Calculated properties

formula & system & functional & remark & energy of the +1/0 transition level relative to the valence-band edge of Si$_{0.75}$Ge$_{0.25}$ [eV] \\
\hline
(V_O + N) complex near the SiO$_{2}$/Si$_{0.75}$Ge$_{0.25}$(001) interface with Si$_{0.75}$Ge$_{0.25}$ coherently strained to Si & 0.3 Å into the Si0.75Ge0.25 from interface 1 & HSE06 hybrid DFT & one site in one model; a metastable level; the defect moves or rebonds away from this site; this method missed its lab check & 0.30 \\